First-principles data

crystal & theory & result \\
\hline
TaCl5 adsorbed on Si-terminated TaSi2(10-12) & rev-vdW-DF2 & change in zero-point energy upon adsorption 0.03 eV; Bader net charge Q_ads -1.41 e; work function change upon adsorption at one adsorbate per 1.53 nm² 0.49 eV; harmonic ν_max of the adsorbate 316 cm⁻¹ \\
adsorbed CHCCHCCCHCHO on Ru(10-11) & rev-vdW-DF2 & change in zero-point energy upon adsorption 0.03 eV; Bader net charge Q_ads -1.42 e; work function change upon adsorption at one adsorbate per 0.93 nm² -0.77 eV; harmonic ν_max of the adsorbate 3025 cm⁻¹ \\
HCN/NiSi(111) with mixed Ni/Si termination & rev-vdW-DF2 & change in zero-point energy upon adsorption 0.09 eV; Bader net charge Q_ads -2.20 e; work function change upon adsorption at one adsorbate per 1.16 nm² -0.04 eV; harmonic ν_max of the adsorbate 2971 cm⁻¹ \\
BH2OC(CH3)(CHC(CH3)(O))/Ni(111) & rev-vdW-DF2 & change in zero-point energy upon adsorption -0.16 eV; Bader net charge Q_ads -0.82 e; work function change upon adsorption at one adsorbate per 0.85 nm² -1.03 eV; harmonic ν_max of the adsorbate 3072 cm⁻¹ \\